At the DFT (PBEsol) level, GeInNaO4 (I-4) (remark: without LO-TO splitting) shows a highest-frequency Γ mode without LO–TO splitting of 765 cm^-1.

According to r2SCAN meta-GGA, stannite CZGSe (applied [001]–[100] shear of +1.8%) (remark: without LO-TO splitting) has a highest-frequency Γ mode without LO–TO splitting of 265 cm^-1.

At the r2SCAN+rVV10 level, S2V3 (I4/mmm) (remark: without LO-TO splitting) shows a highest-frequency Γ mode without LO–TO splitting of 412 cm^-1.

At the EAM (force field) level, AlCu2Ti (Fm-3m) (+1.5% uniaxial deformation along [110]) (remark: without LO-TO splitting) shows a highest-frequency Γ mode without LO–TO splitting of 261 cm^-1.

At the MACE-MPA-0+D3(BJ) (machine-learned potential) level, CoCsO2 (P4/nmm) (remark: not the ground state; without LO-TO splitting) shows a highest-frequency Γ mode without LO–TO splitting of 705 cm^-1.

According to PET-MAD-S 1.6 (machine-learned potential), HfNbTa (Imma) (remark: without LO-TO splitting) has a highest-frequency Γ mode without LO–TO splitting of 205 cm^-1.

According to r2SCAN meta-GGA, B19 PtV (remark: without LO-TO splitting) has a highest-frequency Γ mode without LO–TO splitting of 260 cm^-1.

According to rev-vdW-DF2, PRuSe (P21/c) (remark: without LO-TO splitting) has a highest-frequency Γ mode without LO–TO splitting of 381 cm^-1.

At the SevenNet-0 (machine-learned potential) level, Mg3GeTe4 (I-42m) (remark: without LO-TO splitting) shows a highest-frequency Γ mode without LO–TO splitting of 258 cm^-1.

According to DFT-LDA, α-oxygen (C2/m) (pressurized to 3 GPa) (remark: without LO-TO splitting) has a highest-frequency Γ mode without LO–TO splitting of 1606 cm^-1.

At the vdW-DF-cx level, B2 RhAl (Pm-3m) (+2% uniaxial strain along [110], other dimensions held) (remark: without LO-TO splitting) shows a highest-frequency Γ mode without LO–TO splitting of 292 cm^-1.

At the GFN1-xTB (tight binding) level, As2Ga5P3 (Imm2) (remark: without LO-TO splitting) shows a highest-frequency Γ mode without LO–TO splitting of 336 cm^-1.